DFT results

m-phase HfO<sub>2</sub>(010) film between TiN(001) contacts with 7.5 added oxygen atoms per square nanometer, Ti atom (bonded to 1 F at 1.98 Å and 5 N at 1.99 to 2.13 Å; bonded to the added F; 0.4 Å into the electrode from the electrode's outer plane) at F on O's site (1.6 Å into the monoclinic HfO2(010) from the electrode's outer plane) in a stack / r2SCAN meta-GGA (remark: one small model of the interface) / Bader charge of Ti (ground state): 2.02 e
amorphous phase of In-Ga-Zn-O with 2:1:1 cation stoichiometry, O atom (neighbours Ga at 1.84 Å (which has 4 O), Zn at 2.19 Å (4 O), In at 2.26 Å (5 O), In at 2.35 Å (5 O); 2.91 Å from the defect) at an O vacancy (charge 0; the missing O was bonded to 2 In, 1 Ga and 1 Zn; nearest metals Ga at 1.7 Å, In at 2.0 Å, In at 2.2 Å, Zn at 2.2 Å and Zn at 3.1 Å) / HSE06 on r²SCAN geometries (remark: such values missed their lab check; a learned potential made the glass; it may ionize in a larger cell) / quadrupole coupling C_Q of ¹⁷O: 4.04 MHz / field-gradient asymmetry η: 0.70
amorphous In-Ga-Zn oxide (In:Ga:Zn = 4:2:3), O atom (neighbours Zn at 1.95 Å (which has 5 O), In at 2.04 Å (5 O), In at 2.12 Å (6 O); 2.78 Å from the defect) at an O vacancy (charge 0; the missing O was bonded to 4 In; nearest metals In at 2.2 Å, In at 2.2 Å, In at 2.4 Å, In at 2.4 Å and In at 3.1 Å) / r²SCAN with half a core hole (remark: such values missed their lab check; a learned potential made the glass) / shift of the onset of the O K-edge absorption (relative to the same atom without the defect): -1.08 eV / shift of the centroid of the O K-edge absorption (relative to the same atom without the defect): 0.00 eV
tetragonal (P42/nmc) ZrO<sub>2</sub> co-doped with 6.25 at.% Sr and 6.25 at.% Mo (cation basis), fully relaxed, single Zr<sub>28</sub>Sr<sub>2</sub>Mo<sub>2</sub>O<sub>64</sub> SQS / DFT (PBEsol) (remark: not checked against measurements) / mean optical permittivity: 5.59
amorphous Al<sub>2</sub>O<sub>3</sub> surface bearing 7.2 OH groups per nm², reaction Ru(cymene)(chd) → Ru(cymene)* + chd (Ru(cymene)(chd) = (1,3-cyclohexadiene)(p-cymene)ruthenium), 10 Pa gas pressure, 1.11 nm² cell / transition-state theory on rev-vdW-DF2//r²SCAN+rVV10 (remark: this method missed its lab check on sticking probabilities; a lower path may exist; crowded by its periodic images; includes a surface proton's move; one patch of a glass that a learned potential made; other bonds change too; the adsorbed product is no minimum; the products lie above the transition state; the saddle may be that of another motion; the slab has a lower form; with estimated vibrations) / log10 of the net rate per site in s⁻¹, ignoring competing reactions (150 °C): -31.2 / log10 of the net rate per site in s⁻¹, ignoring competing reactions (250 °C): -25.3 / log10 of the net rate per site in s⁻¹, ignoring competing reactions (350 °C): -21.2 / log10 of the net rate per site in s⁻¹, ignoring competing reactions (450 °C): -18.3
TiSi2 (Fddd), free-standing 0.64 nm thick (001) film, with a the shortest axis and c the longest, 3 atomic layers, with 5.1 O atoms/nm² adsorbed in an ordered layer on the top face / PBEsol on rescaled r²SCAN geometries (remark: not checked against measurements) / adsorption energy per O atom (against ½ O2, negative if bound, without zero-point energy): -3.72 eV
I⁻ production by DEA to gas-phase OsI4 with OsI3 as the neutral fragment / PBE0-D3(BJ)//ωB97X-D3(BJ) (remark: not checked against measurements) / thermochemical threshold energy at 0 K: -0.71 eV
reaction [Mn(H<sub>2</sub>O)<sub>6</sub>]²⁺ + CH<sub>2</sub>N<sub>5</sub>⁻ ⇌ [Mn(CH<sub>2</sub>N<sub>5</sub>)(H<sub>2</sub>O)<sub>5</sub>]⁺ + H<sub>2</sub>O in aqueous solution, ligand, in any protonation state: 5-aminotetrazolate / LC-ωPBE-D3(BJ)/SMD//B3LYP-D4 with no outer waters (remark: the same calculation in ωB97M-V/SMD missed its lab check; the method's mean absolute error on like measurements is 8.8 log units) / log10 of the binding constant at 25 °C: 4.7